Relaxed structures from a DFT study of N on O's site near the interface of amorphous Al2O3 on amorphous InGaZnO4

They can include metastable forms and reference structures, such as a clean host or a free molecule. Learned potentials proposed many of the starting structures, and made any amorphous part.

A periodic cell (Al104Ga40In40NO315Zn40, charge +5), relaxed in HSE06:
540
Lattice="11 11 0 -11 11 0 0 0 25.6374" pbc="T T T"
Ga -2.617 3.679 0.22
O 7.488 9.324 0.189
O 0.532 20.977 0.151
O -3.416 9.341 0.279
O 0.264 9.988 0.262
In 2.538 3.895 0.39
In 9.448 9.714 0.436
In 2.698 14.919 0.401
Zn 6.369 10.772 0.621
Zn 3.372 11.607 0.637
O -5.233 7.133 0.729
Zn -7.454 11.574 0.736
O 5.963 7.142 0.807
Zn -4.388 10.829 0.854
O 3.834 5.393 1.049
In 3.459 7.455 0.967
O 1.358 7.721 1.038
Ga -5.37 16.079 0.966
O -2.008 5.261 1.089
In -0.065 6.113 1.077
In -7.339 7.486 1.112
In -1.539 9.057 1.078
O -5.204 14.09 1.08
Ga 5.714 16.224 1.094
O 5.704 14.161 1.192
O -1.877 15.317 1.19
In 0.121 17.193 1.172
O 1.478 18.752 1.173
O 3.85 16.368 1.285
O -1.821 2.61 1.52
O 3.34 9.866 1.52
Zn -0.223 14.1 1.498
Zn 0.053 2.894 1.63
O -7.523 9.813 1.595
O -0.11 12.176 1.649
O -7.936 13.247 1.629
O 2.829 13.235 1.643
O 0.475 0.943 1.686
Zn 1.488 9.618 1.803
Zn -9.423 9.662 1.861
O 0.98 4.5 2.158
O 9.02 10.344 2.422
O 5.724 11.194 2.366
O 0.6 15.607 2.403
O -1.745 18.044 2.372
O -1.224 7.473 2.49
O -5.041 11.26 2.593
Ga 5.871 13.028 2.554
Ga -4.962 13.14 2.618
O -2.121 10.366 2.681
O -4.622 16.312 2.762
O -4.602 5.413 2.868
In 6.307 7.429 2.854
O 4.231 7.684 2.876
Zn -2.793 15.283 2.913
Zn -2.438 5.725 2.984
O -6.68 7.677 3.126
Ga 10.484 11.24 3.058
Ga -0.611 11.322 3.182
O -3.272 13.36 3.223
Zn -2.098 2.787 3.413
In 4.308 9.858 3.413
Ga -8.055 13.09 3.434
In -6.67 9.82 3.535
O 0.531 9.752 3.491
Ga 2.82 13.019 3.466
N -1.66 18.439 3.536
O 0.616 20.771 3.588
O 1.299 6.807 3.651
O 7.299 12.854 3.657
O 4.618 13.568 3.842
O 1.216 17.834 3.849
Ga 1.498 4.944 3.9
Ga -0.117 7.955 3.891
O -6.259 13.619 3.865
O 6.225 9.104 4.038
O -7.963 11.381 4.04
In -4.857 7.181 4.113
In 7.459 10.789 4.06
O 2.924 11.306 4.085
Zn 5.001 15.576 4.051
Ga 1.338 15.922 4.059
In -3.514 10.685 4.205
Zn -5.85 15.738 4.245
O -2.679 18.431 4.21
O -1.6 4.409 4.266
Ga 0.135 19.162 4.345
O -0.766 1.451 4.392
O 1.776 3.079 4.409
Zn 3.069 7.145 4.373
O 1.641 14.012 4.425
O -4.952 9.239 4.591
O 3.205 16.13 4.615
Zn 3.091 18.091 4.582
O 3.353 5.241 4.652
O -0.824 12.242 4.73
O -2.037 15.476 4.666
O -3.005 6.754 4.889
Zn 1.808 10.04 5.071
Zn -2.638 13.539 5.09
O 3.398 8.816 5.202
Zn -9.104 10.365 5.163
O -7.844 8.892 5.301
O 8.833 10.105 5.503
Ga 5.578 13.256 5.521
O 6.214 14.986 5.498
Zn -0.086 3.259 5.568
Ga -5.607 13.257 5.645
O -4.737 14.879 5.571
O 0.858 5.014 5.729
O -0.369 8.121 5.655
O -4.21 12.081 5.682
Zn 0.026 13.938 5.698
O 6.45 11.695 5.78
In -2.778 4.798 5.947
O -5.857 6.678 5.942
O -2.434 10.096 5.917
O 0.746 15.902 5.9
In -3.217 16.341 6.092
O -0.209 19.319 6.083
O 5.918 6.587 6.175
In 2.662 4.068 6.388
In 9.801 11.714 6.376
In 2.698 14.988 6.399
In -2.3 8.093 6.581
O -7.157 13.232 6.598
O 4.023 13.249 6.57
O -1.667 2.749 6.699
Zn 0.238 6.537 6.717
In 4.918 8.379 6.669
In -6.212 8.531 6.717
O -10.136 10.839 6.738
O 1.023 10.619 6.767
In -1.026 11.368 6.803
O -1.597 13.46 6.844
Zn 0.149 17.442 6.88
In -2.166 19.579 6.96
Zn 2.633 11.918 7.149
O 4.388 10.384 7.229
O -6.305 10.547 7.173
O 1.326 13.552 7.235
O 1.151 2.789 7.268
O -1.63 6.189 7.294
O -1.842 17.509 7.279
Zn -8.77 12.168 7.395
Zn 5.593 16.399 7.429
O 1.687 7.487 7.589
In -4.257 10.847 7.587
O -4.07 8.662 7.675
O 6.934 8.877 7.748
In 6.417 10.975 7.716
O 1.532 18.48 7.748
O -3.664 4.484 7.829
Zn -5.423 16.458 7.792
Ga 0.863 20.196 7.784
Ga 0.946 9.127 7.936
O 3.968 4.444 7.95
O 3.965 15.444 7.966
O -3.622 15.51 7.97
O 8.527 11.454 8.096
O -2.426 11.39 8.429
O -0.799 8.888 8.482
O -4.896 12.891 8.493
In -2.891 13.62 8.543
In 8.088 13.62 8.475
Ga -6.582 13.703 8.546
O 6.092 12.907 8.629
Ga 4.384 13.701 8.566
O 4.358 8.181 8.749
O -0.855 20.12 8.679
O -6.713 8.375 8.797
Ga -6.969 10.28 8.934
Zn -2.511 5.572 8.994
Ga 3.943 10.059 9.026
O 3.351 12.132 9.027
In 0.367 14.041 9.017
In 0.289 3.154 9.138
O -8.898 9.819 9.108
O -7.67 12.18 9.055
Zn -2.456 16.598 9.084
O -5.104 6.155 9.3
Zn 2.458 7.315 9.339
O 2.112 9.68 9.316
O 0.059 12.023 9.422
Zn 2.483 18.511 9.383
O 0.094 1.13 9.579
O -1.599 3.817 9.614
O 5.972 6.104 9.597
O -1.457 14.874 9.583
In -4.695 8.187 9.683
In 6.304 8.183 9.762
O -5.249 10.394 9.799
O 5.678 10.35 9.809
In 9.461 10.996 9.98
O 1.849 3.983 10.079
Ga -0.947 7.92 10.086
Zn 1.778 11.428 10.097
O 1.784 14.967 10.095
O -2.658 7.111 10.199
Zn -9.239 11.346 10.221
O -2.644 18.183 10.228
Ga -0.932 18.958 10.234
O 0.529 6.893 10.378
O -6.402 14.387 10.381
O 4.559 14.43 10.379
Ga 4.76 16.294 10.434
In -1.528 11.205 10.457
Zn -4.881 12.26 10.491
O 8.095 12.501 10.547
O 0.494 17.916 10.463
Zn 6.136 12.224 10.567
O -2.98 12.751 10.604
Ga 4.768 5.229 10.678
O 3.307 6.457 10.805
O 3.279 17.46 10.753
Ga 2.949 2.99 11.246
O -1.195 9.351 11.296
Ga 2.938 14.038 11.264
O -1.171 20.457 11.334
In 1.309 5.42 11.652
O -8.82 12.412 11.727
O 2.185 12.425 11.663
In 1.241 16.382 11.669
In -1.873 2.834 11.779
In -1.845 14.027 11.767
O -7.65 9.37 11.871
O 3.405 9.353 11.912
Zn -3.417 6.305 11.965
Ga -6.782 7.542 12.006
O -5.119 8.499 11.953
O 5.913 8.486 11.988
Zn -3.466 17.382 12.034
O -0.069 3.748 12.115
O -5.527 5.949 12.072
Ga 4.234 7.542 12.083
O -5.726 12.224 12.214
O 5.257 12.246 12.248
O 5.449 5.959 12.269
Zn -6.014 10.341 12.347
O -0.032 14.698 12.287
O -2.874 4.545 12.412
O -0.879 12.022 12.447
O 2.968 4.292 12.501
Zn 4.958 10.366 12.467
O -2.9 15.636 12.464
O 2.868 15.269 12.584
O -0.855 1.16 12.822
Ga 0.91 12.246 12.96
Ga 0.971 1.286 13.112
Ga -1.194 8.902 13.102
Ga -1.181 19.982 13.127
O -2.711 7.774 13.21
O -2.689 18.822 13.232
Ga 2.254 9.085 13.341
O 0.533 8.222 13.444
Ga -8.72 9.115 13.362
Zn 4.384 15.94 13.477
O 3.26 18.338 13.53
O 0.542 19.282 13.458
Zn 4.368 4.862 13.617
O 3.216 7.339 13.57
O 0.682 5.558 13.707
Ga -5 12.988 13.679
Ga 5.947 13.061 13.709
O -3.129 13.184 13.731
O 0.603 16.607 13.683
Ga -4.325 8.445 13.771
Ga 6.701 8.472 13.819
O 7.806 13.211 13.771
Al -0.004 3.98 13.877
O 1.475 10.736 13.862
O -9.491 10.755 13.949
O 5.894 14.857 14.049
Al -3.237 4.092 14.079
O -4.752 10.197 14.065
O 6.226 10.212 14.094
O -5.086 14.774 14.067
Al 0.052 14.998 14.1
Al -3.259 15.095 14.111
O 1.031 2.64 14.327
O 0.825 13.404 14.343
O -1.475 9.971 14.571
O 9.485 9.963 14.615
Al 0.655 6.95 14.698
Al 0.646 17.984 14.68
O -1.511 3.869 14.832
In -1.688 12.07 14.81
In 9.292 12.076 14.82
O -1.582 14.836 14.876
O -3.523 5.59 15.059
O -7.908 9.222 15.127
O 3.085 9.253 15.117
O -3.544 16.603 15.099
O -5.263 7.606 15.224
Al -7.358 7.499 15.341
O 5.758 7.644 15.271
O 4.147 5.731 15.418
Al 3.625 7.535 15.375
O -5.652 12.449 15.368
O 5.316 12.469 15.378
O 4.13 16.69 15.378
O -0.805 7.237 15.618
Al 1.9 10.454 15.602
O -0.803 18.236 15.629
Al -9.069 10.427 15.69
Al -4.82 10.918 15.672
Al 6.17 10.952 15.695
O 3.087 3.421 15.831
Al -5.164 5.681 15.841
O 1.973 6.774 15.813
O 3.051 14.38 15.81
O 1.974 17.766 15.771
Al -5.161 16.748 15.911
Al 1.398 2.54 16.099
Al -2.364 6.494 16.088
Al -1.172 8.981 16.055
Al 1.385 13.497 16.077
O 0.661 15.236 16.054
Al 2.448 16.035 16.077
Al -2.355 17.5 16.102
Al -1.171 19.976 16.053
Al 2.484 5.06 16.15
O -3.176 11.312 16.216
O 7.81 11.314 16.243
O -8.777 12.006 16.302
O 2.23 11.981 16.305
O -0.468 1.885 16.404
O 0.719 4.264 16.413
O -2.817 8.264 16.351
O 8.202 8.261 16.403
O 0.466 9.67 16.367
Al -6.38 13.772 16.391
Al 4.587 13.769 16.418
O 0.448 20.653 16.412
O -0.5 12.866 16.5
Al -1.144 3.58 16.68
Al -1.19 14.577 16.691
O -5.471 9.75 16.806
O 5.541 9.783 16.84
O -5.249 15.124 16.814
O 5.745 15.098 16.798
Al -4.492 8.212 16.926
Al 6.529 8.259 16.971
O -2.064 5.129 17.208
O 8.085 13.791 17.227
O -2.061 16.151 17.245
O -7.037 7.658 17.287
O 3.975 7.699 17.315
O -2.925 13.809 17.251
O -4.324 6.389 17.363
O -4.328 17.422 17.423
Al -3.702 4.298 17.619
Al -3.706 15.32 17.646
O -8.297 10.154 17.685
Al -6.829 9.305 17.827
O 2.733 10.176 17.751
Al -3.103 12.15 17.767
Al 7.91 12.149 17.795
O 2.497 16.196 17.845
O 2.615 5.223 17.906
Al 4.197 9.34 17.877
O -6.722 12.911 17.881
O 4.293 12.92 17.926
O 1.531 2.522 18.115
Al 0.991 9.576 18.075
Al -8.38 12.035 18.128
Al 2.635 12.04 18.141
O 1.526 13.56 18.053
Al 0.967 20.555 18.118
Al 2.749 6.895 18.344
Al 2.742 17.856 18.318
O -0.708 3.473 18.536
Al 1.136 4.315 18.485
O -0.819 9.072 18.52
O -0.682 14.513 18.534
O 1.378 7.948 18.579
O -4.519 11.537 18.648
Al -0.124 12.776 18.635
O 1.391 18.926 18.613
O -0.795 20.061 18.637
Al -0.101 1.783 18.724
O -4.269 8.476 18.713
O 6.505 11.539 18.71
Al 1.173 15.278 18.661
O 6.77 8.524 18.757
O 0.847 11.193 18.838
O -1.693 11.806 18.76
O 9.335 11.796 18.772
O 0.115 5.735 18.879
O -10.146 11.166 18.893
O 0.147 16.711 19.03
Al -3.782 6.767 19.138
Al -1.531 5.025 19.222
Al -3.77 17.817 19.17
O -3.529 4.72 19.33
O -2.053 6.815 19.337
Al -0.305 7.421 19.261
Al -1.53 16.041 19.273
Al -0.284 18.421 19.344
Al -5.93 12.478 19.402
O -3.542 15.705 19.368
O -2.042 17.811 19.381
Al 5.109 12.496 19.47
O -6.452 9.333 19.616
Al -1.526 10.273 19.612
O 4.583 9.362 19.667
Al 9.503 10.294 19.684
Al -4.62 9.951 19.756
Al 6.41 9.98 19.834
O -7.635 11.835 19.858
O 3.373 11.873 19.894
O 3.536 17.694 19.898
O 3.487 6.77 19.953
O 1.899 4.257 20.282
O 1.984 15.175 20.304
O -4.997 6.378 20.384
O 5.963 6.41 20.36
O -5.152 13.824 20.405
O 6.008 13.784 20.433
O 0.447 1.878 20.514
O -3.011 10.132 20.48
O 0.442 12.908 20.453
O 8.021 10.174 20.558
Al -6.136 7.739 20.703
Al 4.866 7.791 20.726
Al 0.938 11.18 20.71
Al -4.918 15.643 20.712
Al -10.038 11.174 20.768
Al 6.198 15.609 20.771
O 2.053 9.746 20.852
O -8.931 9.752 20.915
Al -7.239 10.422 20.929
O -5.418 11.33 20.874
O -1.23 4.688 20.96
Al 2.936 5.488 21.02
O 0.099 7.457 20.994
Al 3.726 10.455 20.961
O 5.6 11.329 20.961
Al 3.033 16.422 21.006
O -0.58 10.33 21.051
O -1.293 15.744 21.063
O 0.112 18.462 21.07
O -0.558 21.346 21.14
Al 1.34 3.031 21.406
Al 1.361 13.973 21.443
O -4.824 8.776 21.454
O 6.244 8.766 21.524
O 4.444 15.516 21.632
O 4.377 4.649 21.719
Al 1.658 8.145 21.742
Al -4.534 12.675 21.672
Al 6.663 12.66 21.717
Al 0.077 5.759 21.791
Al 0.166 16.747 21.848
Al 1.703 19.121 21.777
O -7.346 8.216 21.997
O 3.648 8.246 21.996
O 1.842 6.296 22.131
Al -3.378 9.497 22.071
O -2.846 13.145 22.134
O 1.941 17.273 22.077
Al 7.652 9.596 22.178
O 8.294 13.29 22.214
Al -2.32 14.893 22.183
O -3.904 15.759 22.23
O -3.802 4.759 22.321
Al -2.11 4.104 22.385
O -8.273 13.394 22.388
O 2.725 13.376 22.449
O 0.945 11.426 22.525
O 0.534 3.991 22.6
O -10.029 11.424 22.642
O 0.609 15.015 22.589
O -7.102 10.874 22.749
Al -0.404 10.163 22.818
O 3.798 10.886 22.791
Al 4.186 14.252 22.84
O -1.934 8.967 22.922
Al -6.859 14.313 22.861
Al -0.339 21.16 22.894
O -1.127 5.884 23.131
O -3.928 10.971 23.088
O 7.179 11.136 23.078
O 5.567 13.127 23.085
O -5.433 13.254 23.094
O -1.88 20.055 23.083
O 0.77 8.833 23.253
Al -8.487 11.837 23.255
Al 2.394 11.836 23.301
O 0.799 19.783 23.314
O -0.606 17.055 23.412
Al -6.82 7.847 23.617
Al 4.2 8.194 23.624
Al 5.38 11.08 23.614
Al -4.352 16.77 23.608
Al -4.398 5.668 23.72
O -5.923 6.402 23.668
Al -1.691 7.398 23.745
Al -5.634 10.721 23.72
Al -2.64 12.17 23.664
Al 8.528 12.501 23.821
Al -1.504 18.448 23.833
O 5.315 6.848 23.903
O -1.804 14.881 23.873
O -1.652 3.506 24.148
O -1.138 11.366 24.093
O -3.209 18.034 24.133
O -3.377 7.063 24.185
Al -0.029 15.205 24.189
Al 0.092 3.975 24.261
O -5.594 9.045 24.263
O 5.444 9.335 24.253
O 9.91 11.384 24.366
O -6.935 14.388 24.625
O 4.132 14.453 24.596
O 2.86 8.181 24.737
O 2.905 19.002 24.796
O -8.708 11.666 24.941
Al 6.526 8.037 24.985
Al 1.02 8.45 24.984
O 1.962 11.78 24.968
O -3.46 12.985 25.028
Al -5.342 13.482 24.981
O -4.379 15.63 24.998
Al 1.166 19.404 25.035
O -4.309 4.549 25.133
O 7.468 13.016 25.131
Al 5.743 13.639 25.064
O 1.01 5.157 25.172
O -0.739 7.701 25.21
Al -4.411 8.084 25.181
O 5.099 11.847 25.239
O 0.067 13.675 25.211
O 0.641 2.622 25.294
O -5.729 11.67 25.261
O 1.075 16.054 25.336
Al 0.205 11.868 25.434
Ga -2.779 14.683 25.4
O -0.716 18.771 25.422
Al 0.595 0.82 25.47
